Calculated properties

When the reaction TiCpCl3* → TiCpCl2* + Cl* on Al-terminated Al3Ti(110) precovered with 2.9 CH3CH(CH2)CH3 per nm² (1.4 nm² cell) is calculated with optB88-vdW//rev-vdW-DF2 (remark: the same calculation in rev-vdW-DF2 missed its lab check on clean surfaces' barriers; the layer rearranges into a higher form than its reference, and a lower one may exist; the search may have missed a lower arrangement of the layer; any barrier to entering the layer is left out), the transition-state energy relative to the gas-phase reactant is -0.67 eV.